compound; symmetry; system; theory; remark; result
palmierite-type Sr3V2O8; -; P replacing O (P(O)) (5-fold site), on 1 of 32 sublattice sites; DFT (PBEsol); -; "net spin magnetic moment per cell 1 μ_B; highest spin moment of any atom 0.378 μ_B"
yttrium manganese germanide (Y3Mn2Ge7); P2/m, no. 10; neutral Mn-site vacancy (VMn), 24 atoms per supercell, pure elements as reference; r2SCAN meta-GGA; -; defect formation energy -0.88 eV
Sc3Ir2Zn; P4/mmm; neutral Ir-on-Sc antisite (14-fold site), 24-atom cell, from the pure elements; DFT (PBEsol); -; defect formation energy 1.59 eV
intermetallic MnFeAl2; Fm-3m, no. 225; neutral Fe-on-Al antisite (FeAl), 32 atoms per supercell, pure elements as reference; DFT (PBEsol); -; defect formation energy 0.64 eV
indium gallium aluminum nitride (InGa6AlN8); P3m1, no. 156; neutral N-site vacancy (VN) (site 7 of 8), 48 atoms per supercell, pure elements as reference; r2SCAN+D4; -; defect formation energy 4.31 eV
intermetallic Ni2Al5; -; (001) thin film, approximately 10 Å thick, with Ga on the outermost Al sites; DFT (PBEsol); -; electronic density of states near the Fermi level (within about 0.2 eV) 0.408 states/eV per atom
SnGe2SiSe8; P2, no. 3; -; DFT-LDA; -; "calculated width of the largest electronic gap close to EF 1.548 eV; calculated gap between the highest occupied and lowest unoccupied levels 1.548 eV"
HfGeTe (100); P4/nmm, no. 129; film thickness 3.8 Å; SOGGA; doubtful: it includes the strain energy of another functional's geometry; surface energy γ 1.06 J/m2
calcium magnesium oxide (Ca3MgO8); R-3, no. 148; -; r2SCAN meta-GGA; -; formation energy -2.06 eV/atom
NbMo; P4/nmm; (100) surface, 6.8 Å film; WC; doubtful: it includes the strain energy of another functional's geometry; surface energy γ 2.86 J/m2
intermetallic Sc6Ag5Sn; -; (001) thin film, ~7 Å slab cut parallel to {110} of the cubic parent structure, with Cd occupying the outermost Ag sites; v2-sregTM; -; calculated energy band gap 0.00 eV
intermetallic LaPt6Ga4; P-6m2, no. 187; Li replacing Ga (LiGa) (9-fold site), on 1 of 12 sublattice sites; r2SCAN+SOC; -; electronic density of states near the Fermi level (within about 0.4 eV) 0.380 states/eV per atom
magnesium zinc telluride (MgZnTe2); Pna21, no. 33; (010) facet, film thickness 8.9 Å; DFT (PBEsol); -; electron affinity (EA) 3.24 eV
barium strontium oxide (Ba2SrO3); Fddd, no. 70; N replacing O (NO) (site 1 of 2), on 1 of 12 sublattice sites; SCAN; doubtful: differences from other cells or methods may come from unequal k-meshes, smearings or other settings; highest spin moment of any atom 0.579 μ_B
β′-Mg9Si5; -; In replacing Mg (InMg) (4-fold site), on 1 of 18 sublattice sites; r2SCAN meta-GGA; -; "lattice parameter along the a axis 7.150 Å; lattice parameter c 12.34 Å; average distance from the dopant site to its 4 nearest neighbors 2.755 Å; relative change in volume per atom 0.707 %"
intermetallic IrNi4; -; (100) thin film, ~8 Å slab cut parallel to {310} of the cubic parent structure, with Fe occupying the outermost Ni sites; DFT (PBEsol); -; "electronic density of states near the Fermi level (within about 0.2 eV) 1.434 states/eV per atom; spin polarisation of the electronic states near the Fermi level -17.17 %; highest spin moment of any atom 3.076 μ_B"
platinum telluride (Pt8Te); I4/mmm, no. 139; (001) facet, film thickness 4.0 Å; r2SCAN+SOC; doubtful: it includes the strain energy of another functional's geometry; surface energy γ 1.61 J/m2
KV3Sb5; P6/mmm; Bi substituting for Sb (6-fold site), 1 in 15; OFR2; -; electronic density of states near the Fermi level (within about 0.4 eV) 0.598 states/eV per atom
AgCuHgGeTe4; I-4, no. 82; -; PBEsol0+SOC; doubtful; "calculated width of the largest electronic gap close to EF 0.836 eV; calculated gap between the highest occupied and lowest unoccupied levels 0.836 eV"
titanium vanadium carbide (Ti3VC3); Cmcm, no. 63; -; PET-MAD-S 1.6 (machine-learned potential); -; compression modulus 175 GPa
intermetallic Li2AlPt3Pd6; C2/m, no. 12; -; r2SCAN+SOC; -; atomic volume 14.4 Å³/atom
Cd2HgSSe2; P3m1, no. 156; -; HISS; -; calculated energy band gap 1.21 eV
barium lanthanum palladium antimonide (BaLaPd2Sb2); P-3m1, no. 164; -; r2SCAN meta-GGA; -; "lattice parameter along the a axis 4.607 Å; lattice parameter c 9.115 Å; density 7.261 g/cm3; mean nearest-neighbour (NN) spacing 2.933 Å; shortest interatomic distance 2.661 Å"
V2Ni10AsP; I4/mmm; -; DFT (PBEsol); -; formation energy -0.26 eV/atom